Simulation summary

| formula | system | theory | residual N vacancy count | residual Si vacancy count | number of displaced atoms remaining (interstitial, off-site or antisite) | number of atoms that replaced another atom of the same element | distance between the initial and final positions of the primary knock-on atom (PKA) [angstrom] |
|---|---|---|---|---|---|---|---|
| trisilicon tetranitride (Si3N4) | struck N lattice atom, β-Si3N4 type, PKA site: off 3-fold axes, CN = 3 (Si), cell: 182 atoms, 0 K, recoil angle to [-1010] ≈ 3°, to a PKA→neighbor bond vector = 55°, impact parameter b = 0.5 Å for N at 4.1 Å along the recoil direction, E_PKA = 17.2 eV, one trajectory | r2SCAN molecular dynamics | 1 | 0.00 | 1 | 0.00 | 3.3 |